First-principles data

Si35C37 (P-4m2), element: Cu by the filling of voids (a learned potential's choice of filling) → Cu atoms taken up per formula unit 8